crystal, space group, case, method, result
W2CSi, R-3m, at 4.5 GPa, WC, "near-Fermi-level density of states (DOS, window half-width ≈ 0.2 eV) 0.532 states/eV per atom; ⟨vF⟩ 5.117 10⁵ m/s"
AuInSn, Cm, -, GGA-PBEsol, "near-Fermi-level density of states (DOS, window half-width ≈ 0.2 eV) 0.329 states/eV per atom"
TaV2W3, Cmmm, "+1.5% uniaxial strain along [100], other dimensions held", LDA, "near-Fermi-level density of states (DOS, window half-width ≈ 0.2 eV) 0.770 states/eV per atom; stress along the uniaxial loading direction (positive for tension) 5.830 GPa"
BaSrRu2O6, Fm-3m, -1% biaxial strain in the (111) plane, GGA-PBEsol, "near-Fermi-level density of states (DOS, window half-width ≈ 0.2 eV) 0.548 states/eV per atom; electron spin polarization in an energy window around EF 7.23 %; max. atomic spin moment ms 0.787 μB; energy relative to the unstrained structure 2.725 meV atom⁻¹; average in-plane stress (σxx + σyy)/2 (tensile > 0) -3.148 GPa"
Sb2FeAlO6, C2/m, -, GGA-PBEsol, "near-Fermi-level density of states (DOS, window half-width ≈ 0.2 eV) 0.299 states/eV per atom; electron spin polarization in an energy window around EF -63.23 %"
Pt5HgP, P4/mmm, -, LDA, "near-Fermi-level density of states (DOS, window half-width ≈ 0.2 eV) 0.459 states/eV per atom"
TiMnGa2, Cmmm, -, GGA-PBEsol, "near-Fermi-level density of states (DOS, window half-width ≈ 0.2 eV) 0.652 states/eV per atom; electron spin polarization in an energy window around EF 4.18 %; max. atomic spin moment ms 2.496 μB"
theta-Al2Cu, I4/mcm, -, GGA-PBEsol, "near-Fermi-level density of states (DOS, window half-width ≈ 0.2 eV) 0.339 states/eV per atom; ΔE (vs. C2/m phase) -106.6 meV atom⁻¹"
Pt3Cu, Pmmm, +2.4% uniaxial strain along [001], LDA, "near-Fermi-level density of states (DOS, window half-width ≈ 0.2 eV) 1.354 states/eV per atom; ⟨vF⟩ 2.798 10⁵ m/s; energy relative to the unstrained structure 3.952 meV atom⁻¹; stress along the uniaxial loading direction (positive for tension) 3.599 GPa"
Pt2CuTi, P4/mmm, at 16 GPa, GGA-PBEsol, "near-Fermi-level density of states (DOS, window half-width ≈ 0.2 eV) 0.946 states/eV per atom; ⟨vF⟩ 2.535 10⁵ m/s"
Ti3Co3GeSi2, P-6, -, GGA-PBEsol, "near-Fermi-level density of states (DOS, window half-width ≈ 0.2 eV) 0.770 states/eV per atom"
NbCo2Pt, P4/mmm, "+2% uniaxial strain along [110], other dimensions held", GGA-PBEsol, "near-Fermi-level density of states (DOS, window half-width ≈ 0.2 eV) 0.542 states/eV per atom; ⟨vF⟩ 3.038 10⁵ m/s; electron spin polarization in an energy window around EF -38.80 %; max. atomic spin moment ms 0.469 μB; energy relative to the unstrained structure 6.951 meV atom⁻¹; stress along the uniaxial loading direction (positive for tension) 8.826 GPa"